Calculated properties

* gas-phase reaction LaCp2(SMe) → LaCp2 + SMe: PBE0-D3(BJ) d_reactant(La-S), leaving ligand 2.720 Å, total Wiberg-Mayer bond order to the leaving ligand 0.86, relaxed force constant (1/compliance constant) of the scissile bond 123 N/m, net Bader charge on the leaving group in the reactant -0.67 e, bond snapping energy (electronic, unrelaxed fragments) 372 kJ mol⁻¹